Simulation summary

trigonal CuInSe2 (#156) was studied in hybrid DFT (HSE06), where its bandgap calculated with spin–orbit coupling (SOC) equals 0.00 eV. When CuInSe2 (chalcopyrite, I-42d) is measured, the band gap is 1.02 eV (approximate).

AgRh2Te4 (Fd-3m) was studied in hybrid DFT (HSE06), where its bandgap calculated with spin–orbit coupling (SOC) equals 0.00 eV.

monoclinic PdPt3Sb2 (#12) was studied in hybrid DFT (HSE06), where its bandgap calculated with spin–orbit coupling (SOC) equals 0.00 eV.

tetragonal La8O8Te3Se (#123) was studied in hybrid DFT (HSE06), where its bandgap calculated with spin–orbit coupling (SOC) equals 2.55 eV.

hexagonal Sc4InSbN2 (#187) was studied in DFT (r2SCAN), where its bandgap calculated with spin–orbit coupling (SOC) equals 0.00 eV.

monoclinic Hf5TaN6 (#12) was studied in DFT (r2SCAN), where its bandgap calculated with spin–orbit coupling (SOC) equals 0.00 eV.

monoclinic Ti3TaPd (#12) was studied in DFT (r2SCAN), where its bandgap calculated with spin–orbit coupling (SOC) equals 0.00 eV.

hexagonal Sr3PtAl3Ge2 (#189) was studied in DFT (r2SCAN), where its bandgap calculated with spin–orbit coupling (SOC) equals 0.00 eV.

cubic Fe4SnAs12 (#204) was studied in DFT (r2SCAN), where its bandgap calculated with spin–orbit coupling (SOC) equals 0.00 eV.

Within DFT (r2SCAN), tetragonal ZrTaAu (#129) is found to have a bandgap calculated with spin–orbit coupling (SOC) of 0.00 eV.

orthorhombic Ba3SnO (#74) was studied in hybrid DFT (HSE06), where its bandgap calculated with spin–orbit coupling (SOC) equals 0.00 eV.

tetragonal SrAu6Ge2 (#123) was studied in DFT (r2SCAN), where its bandgap calculated with spin–orbit coupling (SOC) equals 0.00 eV.

Within DFT (r2SCAN), orthorhombic Hf4CoN2 (#63) is found to have a bandgap calculated with spin–orbit coupling (SOC) of 0.00 eV.

Within DFT (r2SCAN), La4PdAu3 (Pmm2) is found to have a bandgap calculated with spin–orbit coupling (SOC) of 0.00 eV.

Within r2SCAN+rVV10, monoclinic Y6SnAs2Se3 (#12) is found to have a bandgap calculated with spin–orbit coupling (SOC) of 0.00 eV.

orthorhombic AuGaBi3 (#46) was studied in r2SCAN+rVV10, where its bandgap calculated with spin–orbit coupling (SOC) equals 0.00 eV.

monoclinic Fe2Pd3Pt2 (#12) was studied in DFT (r2SCAN), where its bandgap calculated with spin–orbit coupling (SOC) equals 0.00 eV.

Within hybrid DFT (HSE06), tetragonal CaLa2SnC (#123) is found to have a bandgap calculated with spin–orbit coupling (SOC) of 0.00 eV.

monoclinic La4Sb2PN2 (#12) was studied in r2SCAN+rVV10, where its bandgap calculated with spin–orbit coupling (SOC) equals 0.00 eV.

Within hybrid DFT (HSE06), Cu8TeS4 (Cm) is found to have a bandgap calculated with spin–orbit coupling (SOC) of 0.00 eV.

FePt2Zn (I4/mmm) was studied in DFT (r2SCAN), where its bandgap calculated with spin–orbit coupling (SOC) equals 0.00 eV.

Within DFT (r2SCAN), monoclinic Mg5SnO4(BO3)2 (#12) is found to have a bandgap calculated with spin–orbit coupling (SOC) of 4.86 eV.

Within hybrid DFT (HSE06), NiPd3Te8 (C2/m) is found to have a bandgap calculated with spin–orbit coupling (SOC) of 0.00 eV.

Within hybrid DFT (HSE06), orthorhombic Sn2Se2S (#71) is found to have a bandgap calculated with spin–orbit coupling (SOC) of 0.00 eV.